Simulation summary

crystal  symmetry  system  theory  remark  ΔE_f [eV/atom]  expt.
YAlSc8N10 (yttrium aluminum scandium nitride)  Cmmm, no. 65  -  PBEsol  -  -1.92  -
GeSiO4  P21212  -  MACE-MPA-0 (machine-learned potential)  -  -2.22  -
Hf2Zr2N3 (hafnium zirconium nitride)  R3m, no. 160  -  PBE  -  -1.50  -
ordered Na0.5Li0.5Ga4  C2/m, no. 12  -  PET-OMat-S (machine-learned potential)  -  -0.13  -
Ge5SiN8  I-4  -  revPBE+D3(BJ)  doubtful: it includes the strain energy of another functional's geometry  -0.24  -
ordered InSb0.75P0.25  P-43m, no. 215  -  PET-OMAD-S (machine-learned potential)  -  -0.08  -
Na2CaV4O12 (sodium calcium vanadium oxide)  P4/nbm, no. 125  -  r2SCAN+rVV10  doubtful: it includes the strain energy of another functional's geometry  -2.68  -
1T-titanium ditelluride  P-3m1, no. 164  isolated sheet, 1 ML  optB86b-vdW  doubtful: it includes the strain energy of another functional's geometry  -0.61  -
MoCrAl intermetallic  I4mm, no. 107  -  MACE-MPA-0 (machine-learned potential)  -  -0.11  -
HfZrC2  R-3m  -  r2SCAN  -  -1.10  -
CoFe  R-3m  -  PBEsol  -  0.07  -
HfTaSi  Fmmm  -  MACE-MPA-0 (machine-learned potential)  -  -0.63  -
rh-indium oxide  -  -  PBEsol+D3(BJ)  doubtful: it includes the strain energy of another functional's geometry  -1.72  formation enthalpy -925.92 kJ/mol (α, 298 K)
ZrSnS2Se2  Pm, no. 6  -  LDA  doubtful: it includes the strain energy of another functional's geometry  -0.96  -
SnPtS4 (tin platinum sulfide)  P2/m, no. 10  isolated sheet, 1 ML  rev-vdW-DF2  -  -0.42  -
YLu3O6 (yttrium lutetium oxide)  R3, no. 146  -  SevenNet-0 (machine-learned potential)  -  -3.59  -